Calculations on the (110) surface of MoRu2Al in P4/mmm (8.4 Å film) with DFT-r2SCAN yield a work function Φ of 4.80 eV.

Calculations on an Ir substitutional on Cd in wurtzite CdTe (1 out of 18) with DD-r2SCANH yield a total spin magnetic moment of the cell of 3 μB and a maximum local spin moment of 1.640 μB.

With PBEsol+DMFT, we obtain for Co2Ni in I4/mmm a long-time d-shell moment in the paramagnet (maximum over sites) of 0.825 μB, a max. d-shell μ_inst of 1.626 μB and a mass enhancement m*/m of 2.237.

Calculations on Ag4GaSn in C2/m with DFT-PBEsol yield a N(E) within ~0.4 eV of EF of 0.285 states/eV per atom.

Calculations on a Ti substitutional on Nb (site 2 of 2) in alpha-Nb2C in Pnma (1 out of 16) with MACE-MPA-0 (machine-learned potential) yield an energy of substitution of -0.28 eV.

Calculations on Hg4ZnSe2Te3 (100) in Imm2 (film thickness 6.6 Å) with DFT-r2SCAN yield an average nearest-neighbor distance ⟨dNN⟩ of 2.661 Å, a distance between the top and bottom atomic planes of the slab of 5.063 Å and a separation of the closest pair of atoms of 2.407 Å.

With DFT-PBEsol, we obtain for Mn2As (110) in F-43m (film thickness 9.7 Å) (remark: doubtful) an average nearest-neighbor distance ⟨dNN⟩ of 2.339 Å, a distance between the top and bottom atomic planes of the slab of 8.035 Å and a separation of the closest pair of atoms of 2.257 Å.

Calculations on a neutral Ni vacancy (site 5 of 7) in CoNi7Ge4 in Pm (24-atom cell) with HISS yield a N(E) within ~0.4 eV of EF of 0.264 states/eV per atom.

Calculations on Hf substituting for La in La2ZnTiO6 in P21/c (1 in 8) with r2SCAN+D3(BJ) yield a total spin magnetic moment of the cell of 1 μB and a maximum local spin moment of 0.618 μB.

With DFT-HSE06, we obtain for the neutral Hg vacancy in Hg2WO4 in C2/c (28-atom cell, chemical potentials of the pure elements) (remark: doubtful: it includes the strain energy of another functional's geometry) a formation energy of 1.16 eV.

Calculations on HfZrTi2N4 in P4mm with DFT-PBEsol yield a formation enthalpy of -1.87 eV atom⁻¹.

Calculations on WRh3 in Pm-3m with DFT-PBEsol yield a bulk modulus K of 319 GPa.